With r2SCAN, we obtain for the point defect Ce_Al in scandium aluminum nitride (ScAl7N8) (space group Cm, No. 8) (chemically ordered alloy, 2a site, 4 N neighbors, mean bond length 1.91 Å) a shortest Ce–N bond length, q = +1 of 2.15 angstrom, a displacement of Ce from the lattice site in charge state +1 of 0.04 angstrom, a shortest Ce–N bond length, q = 0 of 2.22 angstrom, a displacement of Ce from the lattice site in charge state 0 of 0.01 angstrom, a shortest Ce–N bond length, q = -1 of 2.28 angstrom and a displacement of Ce from the lattice site in charge state -1 of 0.08 angstrom.